A C atom (bonded to 3 F and C) of intact adsorbed CF3COOH on clean m-HfO$_{2}$($\bar{1}$11) (surface coverage 0.76 nm⁻²) was studied in r²SCAN ΔSCF on r²SCAN+rVV10 geometries (remark: its lab check passed, but had no case like this; at best metastable, as a reacted form is lower; a bond of the surface opens), where its C 1s core-level binding energy (CLBE, from the surface's pre-adsorption vacuum level, aligned to one measured peak) equals 297.05 eV.
A P substitutional on Si neighboring an Al substitutional on Si in hafnium orthosilicate (space group I4$_{1}$/amd) (charge +1, spin 1/2, about Cs symmetry, nucleus: O with 1 Si at 1.63 Å and 2 Hf at 2.12 to 2.27 Å, 2.81 Å from the atom with the most spin, mean of 2 alike) was studied in PBEsol on HSE06 geometries, where its isotropic ¹⁷O HFCC equals -2.11 MHz, its uniaxial hyperfine constant b of the oxygen-17 nucleus (A∥ = a + 2b) equals -5.33 MHz, its e²qQ/h for ¹⁷O equals -2.38 MHz and its net spin within the atom's Voronoi cell equals 0.032 electrons.
Within HSE06, H in an interstitial position neighboring an Al substitutional on La in hexagonal lanthanum(III) oxide (space group P$\bar{3}$m1) (charge 0, spin 1/2, about C1 symmetry, nucleus: La with 7 O at 2.41 to 2.99 Å, 3.8 Å from the atom with the most spin) (remark: this charge is never the stable one; the cell is far too small for this state) is found to have a net spin within the atom's Voronoi cell of 0.122 electrons, a PAW-sphere s spin population of the atom of 0.001 electrons, an atomic p spin population ρ$_{p}$ (PAW sphere) of 0.005 electrons, an atomic d spin population ρ$_{d}$ (PAW sphere) of 0.046 electrons and a f-projected spin magnetization within the atom's PAW sphere of 0.010 electrons.
Within r2SCAN, As on N's site next to B on Ga's site in wurtzite GaN (space group P63mc) (charge +1, Cs symmetry, local vibrational mode: the highest of 7) is found to have a mode kinetic energy fraction on the defect B of 0.56, a squared amplitude of the normalised mass-weighted eigenvector on one N atom at a distance of 1.57 Å from the defect B of 0.18, a mode kinetic energy fraction on N at 1.58 Å from the defect B atom (higher value of 2 such neighbors) of 0.07, a mode kinetic energy fraction on N at 1.58 Å from the defect B atom (lower value of 2 such neighbors) of 0.07 and a tilt of the defect B atom's oscillation direction away from the c-axis of 67 °.
the first transition state in the aqueous cleavage of the Si-H bond of Si(GeH3)3-H (a cluster model of SiGe) by NH2O⁻ (3 further explicit waters, etchant at 1 mol/L, associative path; at this point: Si-O forms) was studied in ωB97M-V/SMD//B3LYP-D4 (remark: the vibrations don't confirm a saddle), where its Wiberg bond index of the Si–H bond to the leaving group equals 0.95, its partial charge on the central Si from IAO population analysis equals 0.22 e, its IAO partial charge of the leaving hydrogen atom equals -0.11 e and its Wiberg index of the developing Si···O bond equals 0.07.
The recoil ejection of SiBr from the surface of Br-Si(100)(2×1) with one Si-Br bond on each dimer atom (SiBr with 3 Si-Si bonds to the surface given 17.36 eV of translational energy straight out along the normal, its Si starting 2.10 Å under the highest atom, single run in a 1.18 nm² cell at 0 K) was studied in r²SCAN molecular dynamics, where its normal translational energy of SiBr at t = 9.39 fs equals 16.40 eV, its normal translational energy of SiBr at t = 19.23 fs equals 14.27 eV, its normal translational energy of SiBr at t = 29.38 fs equals 12.01 eV, its normal translational energy of SiBr at t = 39.95 fs equals 10.84 eV, its normal translational energy of SiBr at t = 52.88 fs equals 9.91 eV and its normal translational energy of SiBr at t = 64.61 fs equals 9.17 eV.
intergranular diffusion of Th along the Σ9 (114)[1$\bar{1}$0] symmetric tilt boundary in fcc Ir was studied in r2SCAN (remark: this method missed its lab check), where its energy barrier for migration along [1$\bar{1}$0] of the pair formed by Th on an Ir site and an Ir vacancy equals 1.99 eV and its energy barrier for migration along [22$\bar{1}$] of the pair formed by Th on an Ir site and an Ir vacancy equals 4.82 eV.
anatase TiO$_{2}$ (101) (bulk I41/amd, free-standing slab, 6 cation layers) (Ga-doped on Ti sites in a 2×1 cell, 2 Ga and 1 O vacancy per 39 Å² cell, bare, dopants in the middle layers) was studied in one-shot HSE06 on r²SCAN+rVV10 orbitals and geometries (remark: not checked against measurements), where its solution energy (taking up β-Ga2O3 and giving off rutile TiO2) equals 0.867 eV per Ga.
Within r²SCAN+rVV10//rev-vdW-DF2, the reaction Ru(CO)5(g) + 3/2 AlH(CH3)2(g) → RuAl(s) + 1/2 Al(CH3)3(g) + 5 CO(g) + 3/2 CH4(g) (remark: this method missed its lab check, putting depositions too far uphill) is found to have a ZPE-uncorrected reaction energy (electronic energies only) of 0.38 eV, a Gibbs reaction energy at 200 °C, all gases at 1 bar each of -2.35 eV, a Gibbs reaction energy at 300 °C, all gases at 1 bar each of -2.90 eV and a Gibbs reaction energy at 400 °C, all gases at 1 bar each of -3.44 eV.
Within HSE06 ΔSCF on r²SCAN+rVV10 geometries, an N atom (bonded to 2 C and Si) of intact adsorbed SiMe2(NMe2)2 on wurtzite ZnO(10$\bar{1}$0) bearing 11.9 F per nm² after fluorination (surface coverage 0.75 nm⁻²) (remark: not checked against measurements; the surface is metastable, as it has a lower form; a bond of the surface opens) is found to have a N 1s photoemission peak shift on the binding-energy scale, taking N coordinated to 2 C and one Si in vapor-phase SiMe2(NMe2)2 as zero of 1.64 eV.
An Ir substitutional on Si in β-trisilicon tetranitride (defects of charge +1, no scattering by free electrons or holes, mean over crystal directions) was studied in PBEsol (partly with r²SCAN force constants) + T-matrix and Boltzmann transport (remark: the same calculation in r2SCAN missed its lab check on dopants that give free carriers; the defect's scattering is probably a little low; this method makes the pure crystal's conductivity far too high; a defect's relative effect may be much too large), where its defect concentration for a 10% reduction in lattice thermal conductivity at room temperature equals 1.5e+18 cm^-3 and its defect concentration for a 50% reduction in lattice thermal conductivity at room temperature equals 2.7e+19 cm^-3.
Within HSE06//r²SCAN+rVV10, a single adatom of Al on a one-layer-thick MoTe$_{2}$ sheet (remark: the same calculation in r2SCAN+rVV10 missed its lab check on barriers) is found to have a hopping barrier along the easiest diffusion direction of 0.274 eV.
the neutral complex [Hf(H$_{2}$P$_{2}$O$_{7}$)(OH)$_{2}$(H$_{2}$O)$_{4}$] in water (capped trigonal prismatic, singlet, ligand bound by 1 phosphoryl O, protonated at phosphoryl O ×2; ligand, in any protonation state: pyrophosphate) was studied in ωB97M-V/SMD//B3LYP-D4 with no outer waters, where its Wiberg bond order from hafnium to the ligand's phosphoryl O equals 0.48, its lowest Hf–OH Wiberg bond index equals 0.81, its Hf–OH Wiberg bond order (highest value) equals 0.84, its lowest Hf–OH2 Wiberg bond index equals 0.34 and its highest WBI among the Hf–H2O bonds equals 0.40.
A Ta substitutional on Zr neighboring a Hf substitutional on Zr in monoclinic zirconium oxide (charge 0, spin 1/2, about C1 symmetry, nucleus: Hf with 7 O at 2.05 to 2.26 Å, part of the defect, 3.45 Å from the atom with the most spin) was studied in HSE06 (remark: hardly checked against measurements for such a metal; the isotropic part lacks core polarization), where its ¹⁷⁷Hf A-tensor eigenvalue of smallest magnitude equals 0.76 MHz, its ¹⁷⁷Hf A-tensor eigenvalue of intermediate magnitude equals 0.97 MHz and its ¹⁷⁷Hf HFC principal value A$_{ii}$ (greatest in magnitude) equals 1.11 MHz.
Within PBEsol on HSE06 geometries, a W substitutional on Ti in rutile (titania) (charge 0, spin 1, about Cs symmetry, nucleus: Ti with 6 O at 1.99 to 2.06 Å, with the most spin) (remark: hardly checked against measurements for such a metal; much of the isotropic part may be the PAW potential's error; the orbital term is left out, and may be large) is found to have an A$_{iso}$(⁴⁷Ti) of 6.87 MHz.
The band of the Si-O stretch of OH bonded to Si (mixed with the bend of OH bonded to Si; the lower in wavenumber of 2 such; 2 modes per cell) at the reacting site after the step O-H* + SiMe3(OEt) → O-SiMe2(OEt)* + CH4 on α-cristobalite SiO2(101) with 4.9 single silanols per nm² (1.6 nm² cell) was studied in PBEsol (remark: not checked against measurements; the product may have lower forms), where its infrared band strength per cell for out-of-plane polarisation equals 220 km/mol.
Within transition-state theory with Eckart tunneling on ωB97M-V//ωB97X-D3(BJ), the gas-phase reaction MoO2Br2 + Si(NH2)(OSiH3)3 → MoO(OSi(OSiH3)3)(NH2)Br2 (second reactant: a molecular model of an amino group on oxide; surface modeled: silicon oxynitride) (remark: not checked against measurements; another of the model's groups binds in the highest saddle, which may lie too low) is found to have a log10(k$_{∞}$/k$_{coll}$) at 100 °C of -11.4, a log10(k$_{∞}$/k$_{coll}$) at 200 °C of -10.9, a log10(k$_{∞}$/k$_{coll}$) at 300 °C of -10.6 and a log10(k$_{∞}$/k$_{coll}$) at 400 °C of -10.4.
The reaction H(surface) + HF(g) → F(surface) + H2(g) on F-exchanged Ge(100)-(2×1):H (one H per dimer atom) with 0.8 H per nm² converted to F (in-plane supercell area: 1.28 nm2) was studied in HSE06//r²SCAN+rVV10 (remark: r2SCAN+rVV10 missed its lab check on metals), where its coverage-averaged reaction energy, 0 → this coverage equals -0.20 eV.
the gas-phase dissociative electron attachment e⁻ + P(NH2)(NHtBu)2 → P(NH2)(NHtBu) + NHtBu⁻ was studied in PBE0-D3(BJ)//ωB97X-D3(BJ) (remark: not checked against measurements), where its reaction threshold energy from thermochemistry at 0 K equals 2.48 eV.
A vacant B site neighboring an As-on-B antisite in cubic boron monoarsenide (charge-state-specific ground-state geometry) was studied in HSE06 (remark: not checked against measurements), where its hydrostatic strain-induced shift in formation energy for charge state q = 0 at ΔV/V = -1.5% equals 171 meV, its hydrostatic strain-induced shift in formation energy for charge state q = 0 at ΔV/V = +1.5% equals -175 meV, its strain-induced change in formation energy of the defect in charge state 0, most favourable orientation, (001) biaxial strain of -2% equals 180 meV, its strain-induced change in formation energy of the defect in charge state 0, most favourable orientation, (001) biaxial strain of +2% equals -478 meV, its change in defect formation energy at -1% strain under uniaxial stress along [110] for charge state 0, most favorable orientation equals 8 meV and its change in defect formation energy at +1% strain under uniaxial stress along [110] for charge state 0, most favorable orientation equals -137 meV.
Within r²SCAN-D4/SMD//B3LYP-D4, cleavage of Hf-O in Hf(OH)$_{3}$-OZr(OH)$_{3}$ (cluster model for doped/mixed HfO$_{2}$) by HF, in water (extra explicit waters: 3, etchant: 1 M, path: new group binds to the metal first) (remark: this method missed its lab check; the change with temperature is unreliable; the metal has fewer neighbors than in many solids, so may react far more easily than its film; the metal may hold too few waters; ωB97M-V's barriers on metals are below measured ones; forms with a further bridge, which can be much lower, were left out) is found to have a log10 of the reaction rate per bond in 1/s from the Eyring equation at 80 °C with 1 M etchant of 6.0.
Within LDA, planar-constrained hexagonal h-GaN with 8.33% of the cations replaced by Li and 16.7% by Si (zero pressure, one Ga$_{36}$Si$_{8}$Li$_{4}$N$_{48}$ SQS) (remark: not checked against measurements) is found to have a total energy relative to the wurtzite structure of 456.1 meV per formula unit.
Within ωB97M-V//ωB97X-D3(BJ), the Ti(NH$_{2}$)$_{3}$F···NH$_{3}$ precursor complex on the gas-phase protolysis pathway to Ti(NH$_{2}$)$_{4}$ + HF (singlet state) (remark: not checked against measurements) is found to have a ΔH(298 K) relative to separated reactants of -37.1 kJ mol⁻¹.
An O atom (bonded to 3 In; to 4 In without the defect; 2.37 Å from the defect) (the higher in coupling of 2 such) at interstitial H (charge -1; as a hydroxyl; nearest metals In at 2.4 Å, In at 2.6 Å, In at 2.8 Å, In at 2.8 Å and In at 3.5 Å) in a-In-Ga-O (cation ratio In:Ga = 3:1) was studied in r2SCAN (remark: such values missed their lab check; a learned potential made the glass; it may ionize in a larger cell; metals trap two of the electrons, and in HSE06 such forms are almost never as stable as charge +1; includes a lasting rearrangement of the glass), where its ¹⁷O C_Q equals 5.60 MHz and its electric field gradient asymmetry parameter equals 0.15.